Calculated properties

HgS (mercury sulfide) in P6₃/mmc, hexagonal by RPA@r2SCAN → energy relative to the P3221 structure 263.1 meV/atom
trigonal Se in P3₁21, trigonal by LDA → energy relative to the P3221 structure 0.00 meV/atom